Computed values

SrBiAgSe3 (Cmcm); MACE-MPA-0 (machine-learned potential); lowest optical-branch frequency at the BZ center (negative for an imaginary mode): -31.52 1/cm
Cd4Zn2Se2Te3S (P1); MACE-MPA-0 (machine-learned potential); lowest optical-branch frequency at the BZ center (negative for an imaginary mode): 37.11 1/cm
K4IBrCl2F4 (Amm2), -1.5% isotropic strain within the (001) plane; PBEsol; lowest optical-branch frequency at the BZ center (negative for an imaginary mode): 40.78 1/cm; ⟨ε_∞⟩: 2.716; long-wavelength refractive index n_∞ averaged over polarisation directions: 1.648
Mg2OS (Pmmn); PBEsol; lowest optical-branch frequency at the BZ center (negative for an imaginary mode): 117.0 1/cm; directionally averaged lattice thermal conductivity κ_L at room temperature: 8.696 W/m-K; direction-averaged lattice contribution to the thermal conductivity at room temperature with every element isotopically pure: 8.959 W/m-K
GeSn6C (P3m1), -1.2% biaxial strain in the (0001) plane; r²SCAN; lowest optical-branch frequency at the BZ center (negative for an imaginary mode): 29.42 1/cm
KLi2F3 (I4/mmm); SevenNet-l3i5 (machine-learned potential); lowest optical-branch frequency at the BZ center (negative for an imaginary mode): 75.20 1/cm
Sc3AsS2Se4 (Cm); rVV10; lowest optical-branch frequency at the BZ center (negative for an imaginary mode): 60.70 1/cm
ZrGaAl2 (I4/mmm), external pressure of 15 GPa; HSE06; lowest optical-branch frequency at the BZ center (negative for an imaginary mode): 99.09 1/cm
SrPdH4 (Immm), shear strain of +3% between the [001] and [100] directions; PET-OMAD-S (machine-learned potential); lowest optical-branch frequency at the BZ center (negative for an imaginary mode): 113.4 1/cm
SiH3I (Pmn21); LDA; lowest optical-branch frequency at the BZ center (negative for an imaginary mode): 42.03 1/cm
RuCu8 (I4/mmm), external pressure of 3 GPa; PBEsol; lowest optical-branch frequency at the BZ center (negative for an imaginary mode): 147.9 1/cm
NiSi2 (P4/mmm); HSE06; lowest optical-branch frequency at the BZ center (negative for an imaginary mode): 183.4 1/cm
Li2GeS3 (Imm2); PBEsol; lowest optical-branch frequency at the BZ center (negative for an imaginary mode): 76.92 1/cm; ⟨ε_∞⟩: 4.900; long-wavelength refractive index n_∞ averaged over polarisation directions: 2.214
CaYNi2 (P4/mmm); PBEsol; lowest optical-branch frequency at the BZ center (negative for an imaginary mode): 96.90 1/cm
Li3LaAs2 (P-3m1); PET-OMat-S (machine-learned potential); lowest optical-branch frequency at the BZ center (negative for an imaginary mode): 104.2 1/cm
AgCuV2O4 (P-6m2); PBEsol; lowest optical-branch frequency at the BZ center (negative for an imaginary mode): 39.24 1/cm